{"formula": "A-La2O3", "case": "F replacing O, at the O site with 6 La neighbors (average distance 2.73 Å), spin moment 1 μB in the 0 charge state and 0 μB in the -1 charge state, with the -1 charge state in a metastable structure", "xc": "DD-r2SCAN", "remark": "from an extrapolated curve; such values missed their lab check", "relaxation energy (charge -1, from the geometry of charge 0) [eV]": 0.61, "Huang Rhys factor (charge -1, from the geometry of charge 0)": 18}
{"formula": "low quartz (SiO2)", "case": "C–H complex (C_Si–H_i), total spin moment of 0 μB in the +1 charge state and 1 μB in the 0 charge state, with a metastable structure in the +1 charge state", "xc": "HISS", "remark": "it has rearranged away from the named sites; one charge is never the lowest (negative U); such values missed their lab check", "relaxation energy (charge +1, from the geometry of charge 0) [eV]": 2.88, "relaxation energy (charge 0, from the geometry of charge +1) [eV]": 2.14}
{"formula": "wurtzite ZnO", "sg": "P63mc", "case": "Ru replacing Zn, N↑ − N↓ equivalent to 1 μB at q = +3 and 0 μB at q = +2", "xc": "DD-r2SCAN", "remark": "such values missed their lab check", "relaxation energy (charge +3, from the geometry of charge +2) [eV]": 0.80, "Huang Rhys factor (charge +3, from the geometry of charge +2)": 23, "effective phonon energy (charge +3, along the +3/+2 configuration coordinate) [meV]": 30, "relaxation energy (charge +2, from the geometry of charge +3) [eV]": 0.90, "Huang Rhys factor (charge +2, from the geometry of charge +3)": 24, "effective phonon energy (charge +2, along the +3/+2 configuration coordinate) [meV]": 33}
{"formula": "tetragonal rutile SnO2", "case": "O vacancy, N↑ − N↓ equivalent to 0 μB at q = +2 and 1 μB at q = +1", "xc": "HSE", "remark": "from an extrapolated curve; such values missed their lab check", "relaxation energy (charge +1, from the geometry of charge +2) [eV]": 0.72, "Huang Rhys factor (charge +1, from the geometry of charge +2)": 24}
{"formula": "zincblende GaAs", "sg": "F-43m", "case": "Ga–vacancy complex (Ga_As–V_As), total spin moment of 1 μB in the 0 charge state and 0 μB in the -1 charge state, with a metastable structure in the -1 charge state", "xc": "HISS", "remark": "such values missed their lab check", "relaxation energy (charge 0, from the geometry of charge -1) [eV]": 0.26, "Huang Rhys factor (charge 0, from the geometry of charge -1)": 20, "effective phonon energy (charge 0, along the 0/-1 configuration coordinate) [meV]": 12, "relaxation energy (charge -1, from the geometry of charge 0) [eV]": 0.28, "Huang Rhys factor (charge -1, from the geometry of charge 0)": 21, "effective phonon energy (charge -1, along the 0/-1 configuration coordinate) [meV]": 13}
{"formula": "α-GaN", "case": "Li–F complex (Li_Ga–F_i), N↑ − N↓ equivalent to 1 μB at q = -2 and 0 μB at q = -3", "xc": "HSE", "remark": "the pair isn't bound at some charges; such values missed their lab check", "relaxation energy (charge -2, from the geometry of charge -3) [eV]": 0.99, "Huang Rhys factor (charge -2, from the geometry of charge -3)": 28, "effective phonon energy (charge -2, along the -2/-3 configuration coordinate) [meV]": 32, "relaxation energy (charge -3, from the geometry of charge -2) [eV]": 1.06, "Huang Rhys factor (charge -3, from the geometry of charge -2)": 27, "effective phonon energy (charge -3, along the -2/-3 configuration coordinate) [meV]": 36}
{"formula": "HfO2", "sg": "Pca21", "case": "C on O's site, on the O site with 4 Hf neighbours at a mean 2.18 Å, net spin 1 μB at charge +3 and 0 μB at charge +2", "xc": "DD-r2SCAN", "remark": "it has rearranged away from the named sites; such values missed their lab check", "relaxation energy (charge +3, from the geometry of charge +2) [eV]": 1.25, "Huang Rhys factor (charge +3, from the geometry of charge +2)": 35, "effective phonon energy (charge +3, along the +3/+2 configuration coordinate) [meV]": 31, "relaxation energy (charge +2, from the geometry of charge +3) [eV]": 1.21, "Huang Rhys factor (charge +2, from the geometry of charge +3)": 35, "effective phonon energy (charge +2, along the +3/+2 configuration coordinate) [meV]": 30}
{"formula": "beta-Si3N4", "sg": "P63/m", "case": "Ge on Si's site next to P on Si's site, net spin 0 μB at charge -1 and 1 μB at charge -2, in a metastable form at charge -2", "xc": "r²SCAN", "remark": "it has rearranged away from the named sites; one charge is never the lowest (negative U); from an extrapolated curve; such values missed their lab check", "relaxation energy (charge -2, from the geometry of charge -1) [eV]": 1.13, "Huang Rhys factor (charge -2, from the geometry of charge -1)": 27}
{"formula": "4H-SiC", "sg": "P63mc", "case": "Ge–vacancy complex (Ge_Si–V_C), hk configuration, Si(h) and C(k) sites, total magnetic moment 0 μ_B for q = +2 and 1 μ_B for q = +1", "xc": "DD-r2SCAN", "remark": "such values missed their lab check", "relaxation energy (charge +2, from the geometry of charge +1) [eV]": 0.61, "Huang Rhys factor (charge +2, from the geometry of charge +1)": 15, "effective phonon energy (charge +2, along the +2/+1 configuration coordinate) [meV]": 37, "relaxation energy (charge +1, from the geometry of charge +2) [eV]": 0.52, "Huang Rhys factor (charge +1, from the geometry of charge +2)": 13, "effective phonon energy (charge +1, along the +2/+1 configuration coordinate) [meV]": 36}
{"formula": "cubic BAs", "sg": "F-43m", "case": "Cu on B's site, net spin 1 μB at charge -1 and 0 μB at charge -2", "xc": "r²SCAN", "remark": "such values missed their lab check", "relaxation energy (charge -1, from the geometry of charge -2) [eV]": 0.07, "Huang Rhys factor (charge -1, from the geometry of charge -2)": 3.0, "effective phonon energy (charge -1, along the -1/-2 configuration coordinate) [meV]": 23, "relaxation energy (charge -2, from the geometry of charge -1) [eV]": 0.08, "Huang Rhys factor (charge -2, from the geometry of charge -1)": 3.3, "effective phonon energy (charge -2, along the -1/-2 configuration coordinate) [meV]": 24}
{"formula": "2H-WSe2", "case": "Re replacing W, N↑ − N↓ equivalent to 1 μB at q = 0 and 0 μB at q = -1", "xc": "DD-r2SCAN", "remark": "such values missed their lab check", "relaxation energy (charge 0, from the geometry of charge -1) [eV]": 0.19, "Huang Rhys factor (charge 0, from the geometry of charge -1)": 13, "effective phonon energy (charge 0, along the 0/-1 configuration coordinate) [meV]": 14, "relaxation energy (charge -1, from the geometry of charge 0) [eV]": 0.14, "Huang Rhys factor (charge -1, from the geometry of charge 0)": 9.6, "effective phonon energy (charge -1, along the 0/-1 configuration coordinate) [meV]": 14}
{"formula": "β-Ga2O3", "sg": "C2/m", "case": "Ca on Ga's site next to a vacancy of Ga, on the Ga site with 4 O neighbours at a mean 1.84 Å and the Ga site with 6 O neighbours at a mean 2.00 Å, net spin 1 μB at charge +1 and 2 μB at charge 0", "xc": "HSE", "remark": "the same atoms are lower as another defect; the spin is unsure; may be a broken-symmetry spin state; such values missed their lab check", "relaxation energy (charge +1, from the geometry of charge 0) [eV]": 1.20, "Huang Rhys factor (charge +1, from the geometry of charge 0)": 31, "effective phonon energy (charge +1, along the +1/0 configuration coordinate) [meV]": 32, "relaxation energy (charge 0, from the geometry of charge +1) [eV]": 1.28, "Huang Rhys factor (charge 0, from the geometry of charge +1)": 31, "effective phonon energy (charge 0, along the +1/0 configuration coordinate) [meV]": 36}